Compound, Space group, System, Functional, Remark, Result
reaction RhF6* → RhF5* + F* on Si-terminated MnP-type RhSi(011) (axes b < a < c) precovered with 7.6 CH3 per nm², -, 1.58 nm² cell, harmonic transition-state theory on r2SCAN+rVV10//rev-vdW-DF2, "the same calculation in rev-vdW-DF2 missed its lab check on clean surfaces' barriers; the layer rearranges into a higher form than its reference, and a lower one may exist; the search may have missed a lower arrangement of the layer; may be too fast, as any rise to the separated fragments isn't counted", log10 of the forward rate constant in s⁻¹ (200 °C) 9.5; log10 of the forward rate constant in s⁻¹ (300 °C) 10.1; log10 of the forward rate constant in s⁻¹ (400 °C) 10.4
HfF4(100) with one added HfF4 unit, -, "reaction Hf* + 4 F* + 4 HCOOH(g) → Hf(HCOO)4(g) + 4 HF(g) at the added Hf atom (originally bonded to 6 F), 1.52 nm² cell", r2SCAN+rVV10, this method missed its lab check on which materials etch, overall reaction energy per atom removed 2.71 eV
Co substituting for Al at the Σ7 (321)[-111] symmetric tilt grain boundary in CsCl-type NiAl, -, one solute atom per 0.92 nm², PBEsol, not checked against measurements, Rice-Wang change in the work of separation per solute atom (negative if embrittling) (solute left where the cleavage finds it) 0.73 eV
non-crystalline In-Ga oxide of metal composition In:Ga = 1:5, -, "O atom (bonded to 3 Ga at 1.82 to 1.97 Å) (the higher in coupling of 2 such), defect-free, quenched sample 7", HSE06 on r2SCAN geometries, such values missed their lab check; a learned potential made the glass, quadrupole coupling C_Q of ¹⁷O 4.26 MHz
Ga vacancy near the interface of amorphous Al2O3 on β-Ga2O3(-201), -, 2.3 Å into the β-Ga2O3 from interface 1, HSE06, one site in one model; includes a wider rearrangement of the stack; this method missed its lab check, transition level above valence band of β-Ga2O3 (+2/+1) 1.24 eV; transition level above valence band of β-Ga2O3 (+2/-1) 1.42 eV; transition level above valence band of β-Ga2O3 (+1/-1) 1.52 eV
isolated slab with 7 metal-atom layers built from bulk antipolar Pbca ZrO2 in the (100) orientation, -, "indexed on a 10.1 × 5.3 × 5.1 Å cell, bare", r2SCAN+rVV10, not checked against measurements, polar displacement of the cations relative to the anions in the film's middle (out-of-plane magnitude) 0.001 Å
SiGe (space group F-43m) doped with 7.3×10²⁰ cm⁻³ Cd occupying 3.12% of the Si sublattice, -, "ordered alloy, periodic array of neutral dopants, at the undoped r2SCAN lattice", r2SCAN, not checked against measurements, mean linear lattice strain if the cell were freed 0.254 %; linear lattice strain per dopant density 3.46 Å³; calculated change in the band gap from the dopants' lattice strain alone 0.012 eV
the reaction AlH3(N(CH3)3)* → AlH2(N(CH3)3)* + H* on Al-terminated Al3Ti(110) precovered with 3.6 CH3CH(CH3)O per nm², -, 1.4 nm² cell, harmonic transition-state theory on rev-vdW-DF2, "this method missed its lab check on clean surfaces' barriers; the layer rearranges into a higher form than its reference, and a lower one may exist; may be too fast, as any rise to the separated fragments isn't counted", "log10 of the forward rate constant in s⁻¹ (200 °C) 13.0; log10 of the forward rate constant in s⁻¹ (300 °C) 13.1; log10 of the forward rate constant in s⁻¹ (400 °C) 13.1; log10 of the reaction probability per collision from the gas (300 °C, if the layer doesn't block it) -0.1"
amorphous In-Ga oxide (In:Ga = 1:1), -, "O atom (bonded to 1 In and 2 Ga; 3.55 Å from the defect) at an O vacancy (charge +2; the missing O was bonded to 2 In and 1 Ga; nearest metals In at 2.1 Å, In at 2.7 Å, Ga at 3.0 Å, Ga at 3.0 Å and Ga at 3.2 Å)", r2SCAN, such values missed their lab check; a learned potential made the glass; includes a lasting rearrangement of the glass, quadrupole coupling C_Q of ¹⁷O 5.24 MHz; field-gradient asymmetry η 0.45
α-alumina, "R-3c, #167", "substitutional Mo impurity at the Al site, net spin 1 μB at charge -2 and 0 μB at charge -3", DD-r2SCAN, "such barriers missed their lab check, and real ones can be far lower", classical capture barrier from the configuration-coordinate curves (electron capture at charge -2) 0.01 eV; Marcus capture barrier (electron capture at charge -2) 0.01 eV
bare TiN(100) surface, -, "ordered monolayer of the alcohol C18H38O (R-OH → RO* + ½ H2, R = octadecyl), 3.2 molecules per nm², 2 per cell", rev-vdW-DF2, -, number of gauche bonds in the tails 0 per cell; mean number of bonds to the surface 1 per molecule; mean bond length from the molecule's O to the surface's Ti 1.85 Å
"amorphous multicomponent oxide with In, Ga and Zn cations in a mole ratio of 2:3:1", -, "O atom (bonded to 2 In and 1 Ga; 2.83 Å from the defect) at an O vacancy with one H 3.9 Å away (charge -1; as H on metal; the missing O was bonded to 1 In, 2 Ga and 1 Zn; the metals nearest to the vacant site are Zn at 1.5 Å, Ga at 1.8 Å, Ga at 2.1 Å, Zn at 2.6 Å and In at 3.6 Å)", LAK on r2SCAN geometries, "such values missed their lab check; a learned potential made the glass; metals trap two of the electrons, and in HSE06 such forms are almost never as stable as charge +1", quadrupole coupling C_Q of ¹⁷O 5.31 MHz
zinc-blende GaAs, F-43m, "B on Ga's site next to a vacancy of As, net spin 1 μB at charge 0 and 0 μB at charge -1, in a metastable form at charge 0", DD-r2SCAN + one-dimensional multiphonon theory with HSE06 coupling, "the same atoms are lower as another defect; a lower electronic state was found; the pair isn't bound at some charges; one vibration describes it poorly; the carrier moves to other atoms on the way, and a lower barrier may exist; other routes probably dominate; such values missed their lab check badly, and real capture can be far faster", direct multiphonon capture cross-section at 300 K (hole capture at charge -1) 9.7e-23 cm²
boron nitride (BN), F-43m, "Zn-on-B substitution adjacent to a B-site vacancy, in the lowest-lying minimum on its diffusion path", HSE06, the pair may not be bound; not checked against measurements, "lowest principal value of the elastic dipole (positive if it expands the crystal) (charge -4, Fermi level at the valence band top) 36.0 eV; middle principal value of the elastic dipole (positive if it expands the crystal) (charge -4, Fermi level at the valence band top) 36.5 eV; highest principal value of the elastic dipole (positive if it expands the crystal) (charge -4, Fermi level at the valence band top) 37.3 eV"
Si2N2O (amorphous), -, "reaction Si-N + H2S → Si-SH + H-N of one molecule with one Si-N bond, at one 1.75 Å bond picked as typical, with the attacked Si bonded to 1 O and 3 N, and the leaving N to 3 Si at angles of 87° and 134° to the bond", r2SCAN on r2SCAN+rVV10 geometries, "barely checked against measurements; a learned potential made the glass; probably about 0.2 eV too low, to judge by coupled cluster on molecules; the attacked bond doesn't fully break", transition-state energy (relative to the free gas and the empty glass) 4.18 eV; activation barrier (from the molecule's lowest state beside the bond) 3.70 eV
"dimerized Si(100) (2×1) with a monolayer of Cl, one on each dimer atom", -, "O atom (in C4H12O4Ti; bonded to C and Ti, and to Si of the surface) of reacted Ti(OMe)4 (turned into C4H12ClO4Ti (with Cl from the slab, on Si)), coverage 0.85 per nm²", r2SCAN on r2SCAN+rVV10 geometries, other products may be lower, "Bader charge of O (ground state) -1.39 e; Bader charge of O (with the core hole, counting its charge) -0.83 e; adsorbate's gain of Bader electrons with the core hole (which overstates the charge transfer) 0.20"